HSE06-D3(BJ)//r2SCAN+rVV10 gives MoCl5 adsorbed on a full inhibitor layer of (dimethylamino)trimethylsilane (bound by SiMe3(NMe2) + H* → SiC3H9* + C2H7N; 3.4 per nm²), less one molecule per cell, on non-crystalline TiO₂ with 4.1 surface OH groups per square nanometer (surface cell area 1.46 nm²) (remark: not checked against measurements; one patch of a glass that a learned potential made) a molecular adsorption energy (negative if bound) of -1.06 eV. scalar-relativistic PBE0 predicts that an isolated neutral I–W atom pair (ΔE = E_pair − ΣE_atom, lowest electronic state identified) (remark: not checked against measurements) has an interaction energy (0.4 Å apart) of 8442.6 eV, an interaction energy (0.45 Å apart) of 5839.8 eV, an interaction energy (0.5 Å apart) of 4175.4 eV, an interaction energy (0.6 Å apart) of 2292.8 eV, an interaction energy (0.7 Å apart) of 1315.1 eV and an interaction energy (0.8 Å apart) of 780.1 eV. DFT-r2SCAN gives F on O's site in InGaZnO4 (space group P2/m) (Ga and Zn ordered in rows, charge +1, on the O site with 1 Zn at 1.98 Å and 3 In at 2.15 to 2.17 Å) (remark: such values missed their lab check, which had only other elements) an initial-state Zn 2p binding-energy shift from the perfect crystal (one atom 2.2 Å from the defect's centre) of 0.50 eV and an initial-state In 3d binding-energy shift from the perfect crystal (mean over 3 atoms 2.3 Å from the defect's centre) of 0.60 eV. HSE06 ΔSCF predicts that a Ga atom (bonded to 1 H at 1.53 Å and 3 N at 1.95 to 1.98 Å; 0.9 Å into the GaN from the interface at the Ga face (0001) of GaN) in a stack of Al₂SiO₅ layer on the (0001) surface of GaN (remark: atoms' shifts narrowly missed their lab check; one small model of the interface) has a core-level Ga 2p binding-energy shift (relative to the mean line inside the GaN) of -0.23 eV.